Calculations on CuAlTi2O6 [R3] (-3% uniaxial strain along [1-100]) with DFT-PBE yield an elastic strain energy of 6.547 meV/atom and a stress along the uniaxial loading direction (positive for tension) of -6.961 GPa.
With DFT-PBE, we obtain for tetragonal lead titanium oxide (+2.4% biaxial strain in the (100) plane) a total (electronic + ionic) dielectric constant of 32.4. Measurements on unstrained PbTiO3 (tetragonal perovskite, P4mm) find a static permittivity of 200 (298 K).